formula; symmetry; method; volume [Å³/atom]
Au1 Ca1 Ge1 Pd1; P4/nmm; r2SCAN; 20
Y8C4O3; C2/m; r2SCAN; 17
Ag3 Al1 Ca2 Ge4; P-4m2; r2SCAN; 20
KNaPtP2; Cmcm; r2SCAN; 23
As3 La8 N1 Se4; R-3m; r2SCAN+rVV10; 27
N2 S1 Sc4 Si1; P-6m2; r2SCAN; 15
C12H6HgI2N2O2; Cc; r2SCAN+rVV10; 14
Al2 Ca1 La2; Cmmm; r2SCAN; 33
Ge2 La3; P4/mbm; r2SCAN; 29
trinickel diarsenide (Ni3As2); Ibam; r2SCAN; 13
N3 Ta1 Zr1; Pnma; r2SCAN; 11
Mg1 Sr2 Te3; Pnma; r2SCAN+rVV10; 34
Ac1 Ca3 O12 Ti4; Pm; r2SCAN+U; 12
Ga3 Pd12 Sb1; P4/mmm; r2SCAN; 15
Al1 Ca1 In2 Pd4; R-3m; r2SCAN; 18
Bi1 Hg2 K1 Rb1 Sb1; P3m1; r2SCAN+rVV10; 36